Computed values

Q: What does HSE06 + spin-orbit coupling give for ScAlCO [R-3m, rhombohedral]?
A: The undoped Seebeck coefficient (a, 600 K) is -70 μV/K, the undoped Seebeck coefficient (a, 900 K) is -59 μV/K, the undoped Seebeck coefficient (c, 600 K) is -1085 μV/K and the undoped Seebeck coefficient (c, 900 K) is -780 μV/K.